Calculated properties

r2SCAN+U gives Li4Fe3O8 in C2 (element: Li) a calculated electronic band gap with the voids filled by Li atoms of 0.00 eV.